Simulation summary

According to r2SCAN+rVV10 with HSE06 band edges, Fm-3m RbF(100) on R-3m RbYS2(10-11) has a valence band offset (RbF relative to RbYS2) of -2.28 eV and a conduction band offset (RbF relative to RbYS2) of 2.24 eV. At the r2SCAN+rVV10 with HSE06 band edges level, cubic NaF(100)/hexagonal MgTe(10-10) shows a valence band offset (NaF relative to MgTe) of -4.98 eV and a conduction band offset (NaF relative to MgTe) of 0.741 eV. At the r2SCAN+rVV10 with HSE06 band edges level, Fm-3m NaCl(100) on R-3 CaSnO3(10-14), fit 2 shows a valence band offset (NaCl relative to CaSnO3) of -0.325 eV and a conduction band offset (NaCl relative to CaSnO3) of 1.56 eV. According to r2SCAN+rVV10 with HSE06 band edges, trigonal SnS2(0001)/tetragonal CuAlS2(101) has a valence band offset (SnS2 relative to CuAlS2) of -1.15 eV and a conduction band offset (SnS2 relative to CuAlS2) of -2.00 eV. At the r2SCAN+rVV10 with HSE06 band edges level, rhombohedral RbTmO2(0001)/cubic CoAl2O4(111) (remark: 4f levels left out) shows a valence band offset (RbTmO2 relative to CoAl2O4) of 2.16 eV and a conduction band offset (RbTmO2 relative to CoAl2O4) of 2.19 eV. At the r2SCAN+rVV10 with HSE06 band edges level, cubic SrCl2(111)/orthorhombic MgB4(100) shows a valence band offset (SrCl2 relative to MgB4) of -4.64 eV and a conduction band offset (SrCl2 relative to MgB4) of 1.33 eV. At the r2SCAN+rVV10 with HSE06 band edges level, Pnma BaCO3(100) on F-43m CdTe(111)B shows a valence band offset (BaCO3 relative to CdTe) of -2.45 eV and a conduction band offset (BaCO3 relative to CdTe) of 2.52 eV. At the r2SCAN+rVV10 with HSE06 band edges level, trigonal PtS2(0001)/orthorhombic Ag2GeS3(110), fit 2 shows a valence band offset (PtS2 relative to Ag2GeS3) of 0.547 eV and a conduction band offset (PtS2 relative to Ag2GeS3) of 0.126 eV. At the r2SCAN+rVV10 with HSE06 band edges level, rock-salt LiI(100)/tetragonal Pb2ZrTiO6(110) [perovskite (100)] shows a valence band offset (LiI relative to Pb2ZrTiO6) of 0.663 eV. According to r2SCAN+rVV10 with HSE06 band edges, rhombohedral AlF3(0001)/tetragonal LaCuOSe(101) has a valence band offset (AlF3 relative to LaCuOSe) of -6.50 eV and a conduction band offset (AlF3 relative to LaCuOSe) of 1.62 eV. At the r2SCAN+rVV10 with HSE06 band edges level, orthorhombic Ca2SnO4(010)/hexagonal MoS2(0001) shows a valence band offset (Ca2SnO4 relative to MoS2) of -0.933 eV and a conduction band offset (Ca2SnO4 relative to MoS2) of 2.10 eV. At the r2SCAN+rVV10 with HSE06 band edges level, sulvanite-type Cu3VSe4(110)/hexagonal WS2(0001) shows a valence band offset (Cu3VSe4 relative to WS2) of 0.772 eV and a conduction band offset (Cu3VSe4 relative to WS2) of 0.965 eV. At the r2SCAN+rVV10 with HSE06 band edges level, cubic InP(110)/orthorhombic ScAlN2(010) [wurtzite (10-10)] shows a valence band offset (InP relative to ScAlN2) of 1.17 eV and a conduction band offset (InP relative to ScAlN2) of -1.66 eV. At the r2SCAN+rVV10 with HSE06 band edges level, Pn-3m Cu2O(110) on Fd-3m La2Hf2O7(110) shows a valence band offset (Cu2O relative to La2Hf2O7) of 2.84 eV and a conduction band offset (Cu2O relative to La2Hf2O7) of -1.11 eV. At the r2SCAN+rVV10 with HSE06 band edges level, hexagonal CdSe(0001)B/rhombohedral Bi2Te2Se(0001), fit 2 shows a valence band offset (CdSe relative to Bi2Te2Se) of 0.216 eV and a conduction band offset (CdSe relative to Bi2Te2Se) of 1.38 eV. According to r2SCAN+rVV10 with HSE06 band edges, tetragonal MgH2(110)/orthorhombic Si2N2O(110) has a valence band offset (MgH2 relative to Si2N2O) of 0.784 eV and a conduction band offset (MgH2 relative to Si2N2O) of -0.987 eV. According to r2SCAN+rVV10 with HSE06 band edges, tetragonal BiOCl(001)/monoclinic ZrS3(001) has a valence band offset (BiOCl relative to ZrS3) of -1.56 eV and a conduction band offset (BiOCl relative to ZrS3) of -0.168 eV. At the r2SCAN+rVV10 with HSE06 band edges level, P-3m1 MgCl2(0001) on P-3m1 CaCd2Sb2(0001) shows a valence band offset (MgCl2 relative to CaCd2Sb2) of -5.31 eV and a conduction band offset (MgCl2 relative to CaCd2Sb2) of 1.11 eV. At the r2SCAN+rVV10 with HSE06 band edges level, P-3m1 MgBr2(0001) on F-43m BeSe(110) shows a valence band offset (MgBr2 relative to BeSe) of -1.50 eV and a conduction band offset (MgBr2 relative to BeSe) of 0.622 eV. At the r2SCAN+rVV10 with HSE06 band edges level, cubic CdF2(110)/tetragonal MgF2(110) shows a valence band offset (CdF2 relative to MgF2) of 0.745 eV and a conduction band offset (CdF2 relative to MgF2) of -3.66 eV. At the r2SCAN+rVV10 with HSE06 band edges level, cubic KCl(100)/rhombohedral Ca2AsI(10-14) shows a valence band offset (KCl relative to Ca2AsI) of -4.49 eV and a conduction band offset (KCl relative to Ca2AsI) of -0.00109 eV. At the r2SCAN+rVV10 with HSE06 band edges level, cubic BaO(100)/cubic YN(100) shows a valence band offset (BaO relative to YN) of -1.24 eV and a conduction band offset (BaO relative to YN) of 0.919 eV. At the r2SCAN+rVV10 with HSE06 band edges level, R-3m CdCl2(0001) on F-43m AlAs(110), fit 2 shows a valence band offset (CdCl2 relative to AlAs) of -3.09 eV and a conduction band offset (CdCl2 relative to AlAs) of -0.208 eV. According to r2SCAN+rVV10 with HSE06 band edges, brownmillerite-type Ca2Al2O5(010)/trigonal SrSb2O6(10-11) has a valence band offset (Ca2Al2O5 relative to SrSb2O6) of 2.11 eV and a conduction band offset (Ca2Al2O5 relative to SrSb2O6) of 2.55 eV.